{"formula": "Ga₂SeS(121) surface", "sg": "Pmn2₁", "xc": "r2SCAN+rVV10", "surface energy [J/m2]": 0.7}